First-principles data

Al3Cu2 [P-3m1], +1.6% uniaxial strain parallel to [1-100] by vdW-DF-cx => DOS within ~0.2 eV of E_F 0.289 states/eV per atom, energy relative to the unstrained structure 1.172 meV/atom, uniaxial stress σ (positive in tension) 1.416 GPa
InCuCo2 [P4/mmm] by MGGAC => DOS within ~0.2 eV of E_F 0.460 states/eV per atom, near-E_F spin polarization -31.86 %, largest local spin magnetic moment μ_spin 1.808 μ_B
Ru2TaZr [P4/mmm], uniaxial ε_[100] = +2.4%, ε_⊥ = 0 by hybrid DFT (HSE06) => DOS within ~0.2 eV of E_F 0.641 states/eV per atom, Fermi velocity averaged over the Fermi surface 4.163 10⁵ m/s, energy relative to the unstrained structure 13.14 meV/atom, uniaxial stress σ (positive in tension) 9.923 GPa
Al6CuIr3 [P3m1], biaxially strained by -1% in the (0001) plane by DFT (r2SCAN) => DOS within ~0.2 eV of E_F 0.360 states/eV per atom, energy relative to the unstrained structure 2.940 meV/atom, avg. in-plane stress (+ = tension) -3.145 GPa